GGA-PBE gives intermetallic EuMg2Pd (Cmcm, no. 63) a modulus of elasticity in shear of 21 GPa and a modulus of elasticity of 55 GPa.

r²SCAN gives Sr3InO (Pm-3m) (no spin) a modulus of elasticity in shear of 18 GPa and a modulus of elasticity of 47 GPa.

r2SCAN+rVV10 predicts that BaBO2Cl (P21, no. 4) has a modulus of elasticity in shear of 22 GPa and a modulus of elasticity of 57 GPa.

r2SCAN+rVV10 gives NaAgO2 (sodium silver oxide) (Cmcm, no. 63) a modulus of elasticity in shear of 19 GPa and a modulus of elasticity of 52 GPa.

GGA-PBE predicts that intermetallic Ti3Ta4Ru7 (R-3m, no. 166) has a modulus of elasticity in shear of 44.9 GPa and a modulus of elasticity of 127 GPa.

r²SCAN predicts that Gd2AlSi2 (gadolinium aluminum silicide) (Immm, no. 71) has a modulus of elasticity in shear of 60 GPa and a modulus of elasticity of 148 GPa.

r²SCAN predicts that Th2CoSi3 (thorium cobalt silicide) (P6/mmm, no. 191) has a modulus of elasticity in shear of 87 GPa and a modulus of elasticity of 213 GPa.

r²SCAN gives CoHfSiH (P4/nmm, no. 129) a modulus of elasticity in shear of 122 GPa and a modulus of elasticity of 301 GPa.

r²SCAN gives FeB-type YPt (Pnma) a modulus of elasticity in shear of 35 GPa and a modulus of elasticity of 95 GPa.

r2SCAN+rVV10 predicts that aluminum metaborate (P-31m, no. 162) has a modulus of elasticity in shear of 71 GPa and a modulus of elasticity of 178 GPa.

r2SCAN+rVV10 predicts that Ca2BiVO6 (calcium bismuth vanadium oxide) (Cmc21, no. 36) has a modulus of elasticity in shear of 35 GPa and a modulus of elasticity of 90 GPa.

r2SCAN+U predicts that NiAl2GeO6 (R3) has a modulus of elasticity in shear of 134 GPa and a modulus of elasticity of 339 GPa.